Computed values

With r²SCAN+U+rVV10, we obtain for CsFeI3 (space group #15) an elastic stiffness constant C46 of -0.1 GPa.

Calculations on AgCu2AsTe4 (space group I-42m) with r²SCAN+rVV10 yield an Ag 4d PDOS per atom integrated over occupied states of 9.8, an E_F-referenced center of mass of the occupied Ag 4d partial DOS of -4.39 eV, a Cu 3d PDOS per atom integrated over occupied states of 9.8, an E_F-referenced center of mass of the occupied Cu 3d partial DOS of -2.74 eV, an As 4s PDOS per atom integrated over occupied states of 1.7 and an E_F-referenced center of mass of the occupied As 4s partial DOS of -12.16 eV.